[r²SCAN] Al2CaSr2As2P2 in C2/c: ΔHf = -1.2 eV/atom